Simulation summary

formula, symmetry, system, theory, remark, result
Tl2Se(0001) slab, P6_3/mmc, -, r²SCAN+rVV10, -, ionization potential 3.94 eV
Ni6CuZnN2(111) slab, Pm-3m, no spin, DFT (PBEsol), -, surface energy 1.94 J/m2
LiZn8InSe7S3(001) slab, P2/m, -, band alignment in G0W0 (on r²SCAN's bands), -, ionisation energy by G0W0 at the most stable face 7.50 eV; electron affinity by G0W0 4.73 eV
MgZr2O5, Cmcm, -, r2SCAN meta-GGA, -, formation energy -3.51 eV/atom
Li2Rh2B, P4/mbm, -, r2SCAN meta-GGA, -, density 5.92 g/cm³; energy above competing phases 107 meV/atom; cohesive energy 4.37 eV/atom; states at Fermi level 0.42 per eV per atom
RbSc6N3S4, P-3m1, -, r2SCAN meta-GGA, -, density 3.87 g/cm³; energy above competing phases 125 meV/atom; cohesive energy 5.64 eV/atom; states at Fermi level 0.31 per eV per atom
Ti16N17(100) slab, P-1, -, r²SCAN+rVV10, -, work function 3.30 eV
LiLaAg15Ga8Al7Se32, P2, -, HSEsol, -, calculated band gap 1.87 eV
Hf6Pb3C4, P-6m2, (0001) surface, r2SCAN meta-GGA, -, surface energy 0.13 J/m2
MgGe2O5, Cmcm, -, HSE06 hybrid DFT, -, formation energy -1.94 eV/atom
YCuF4, I41/a, (123) surface, r2SCAN meta-GGA, perhaps lowered by a distortion, surface energy 0.43 J/m2
KBa6MgBi3Te3, R3, -, r²SCAN+rVV10, -, density 5.45 g/cm³; cohesive energy 3.67 eV/atom
delafossite CuAlO2, R-3m, -, HSE06 hybrid DFT, -, formation energy -2.19 eV/atom
Ba6La3Cu6Ta3O25(100) slab, Pmm2, -, r2SCAN meta-GGA, -, surface energy 1.25 J/m2
Sr2GaRuO6, I4/m, -, HSE06 hybrid DFT, -, calculated least direct gap 2.52 eV
NaSr7O7F, P2_13, -, DFT (PBEsol), -, shear modulus 49 GPa; Young's modulus 122 GPa